{"compound": "low-cristobalite SiO₂(101) (single-silanol coverage: 4.9 nm⁻²)", "system": "band of the Hf-Cl stretch of Cl bonded to Hf (mixed with the Hf-O stretch of OH bonded to Hf and Si; the lower in wavenumber of 2 such; one mode per cell) at the reacting site after the step O-HfCl3* + MeOH → O-HfCl2(OMe)* + HCl (earlier: HfCl4 binds at O-H and loses Cl as HCl), lateral cell size 1.6 nm²", "method": "r²SCAN+rVV10", "remark": "not checked against measurements; the product may have lower forms; less sure, as it couples to atoms that were held", "IIR per cell (E ⊥ surface) [km/mol]": 6.0}
{"compound": "clean silicon (100) surface with p(2×2) dimer buckling", "system": "band of the bend of CH bonded to two C and Hf (mixed with the skeletal bend at CH bonded to two C and Hf; the 6th highest in wavenumber of 6 such; 4 modes per cell) at the reacting site after the step HfCp(NMe2)3 → Hf(C5H5)(NMe2)2* + NMe2*, lateral cell size 1.2 nm²", "method": "r²SCAN+rVV10", "remark": "not checked against measurements; the product may have lower forms", "IIR per cell (E ⊥ surface) [km/mol]": 9.1}
{"compound": "(0001)-oriented β-Si₃N₄ with 6.0 NH₂ and 6.0 NH surface species per nm²", "system": "band of the antisymmetric N-H stretch of hydrogen-bonded NH2 bonded to Hf and Si (one mode per cell) at the reacting site after the step N-H* + HfCl4 → N-HfCl3* + HCl, lateral cell size 1.5 nm²", "method": "r²SCAN+rVV10", "remark": "not checked against measurements; the product may have lower forms", "IIR per cell (E ⊥ surface) [km/mol]": 23}